First-principles data

* Sc5TiAs6 (C2/m): MACE-MPA-0 (machine-learned potential) bulk modulus 86 GPa
* Bi3SSc5 (No. 193): MACE-MPA-0 (machine-learned potential) bulk modulus 76 GPa
* Ag2Pt2Ta (No. 8): r2SCAN bulk modulus 189 GPa
* Mo2Ni3Pt6W (No. 65): MACE-MPA-0 (machine-learned potential) bulk modulus 236 GPa
* Be2CdHgTe4 (No. 121): vdW-DF2 bulk modulus 38 GPa
* CsRbMgI4 (I4mm): vdW-DF2 bulk modulus 14 GPa
* Ag2GaY8 (No. 12): MACE-MPA-0 (machine-learned potential) bulk modulus 53 GPa
* CoNb4Ru5 (No. 12): PET-OMat-S (machine-learned potential) bulk modulus 234 GPa
* C4CrHfTi2 (No. 12): SevenNet-l3i5 (machine-learned potential) bulk modulus 241 GPa
* Cu3NiSe4 (No. 215): MACE-MPA-0 (machine-learned potential) bulk modulus 27 GPa
* Au3BaO6Sr2 (No. 12): MACE-MPA-0 (machine-learned potential) bulk modulus 48 GPa
* FeMoV2 (No. 51): PET-OMat-S (machine-learned potential) bulk modulus 204 GPa